Simulation summary

With the study of a defect in DD-RSH-CAM (with r²SCAN+rVV10's lattice and size correction), we obtain for a single vacancy in C (space group Immm) a defect acceptor level above the VBM (DD-RSH-CAM) of 1.44 eV, a depth of the deepest C vacancy level from the nearest band edge (DD-RSH-CAM) of 0.36 eV and a depth of the defect donor level below the conduction band edge (DD-RSH-CAM functional) of 1.51 eV.
With the study of a defect in DD-RSH-CAM (with r²SCAN's lattice and size correction), we obtain for a Li-for-Mg substitution in chalcopyrite MgGeP2 a defect acceptor level above the VBM (DD-RSH-CAM) of 0.25 eV and a min(ET − EV, EC − ET) for the deepest defect level in DD-RSH-CAM of 0.25 eV.
Calculations on H at an interstitial site in dimorphite (As4S3) with the study of a defect in DD-RSH-CAM (with r²SCAN+rVV10's lattice and size correction) yield a defect acceptor level above the VBM (DD-RSH-CAM) of 1.96 eV, a min(ET − EV, EC − ET) for the deepest defect level in DD-RSH-CAM of 1.47 eV, an interstitial H donor level below the CBM (DD-RSH-CAM) of 1.47 eV and a ΔE_form(H_i, q = +1, EF = E_VBM) from DD-RSH-CAM with a H2(g) reservoir of 0.13 eV.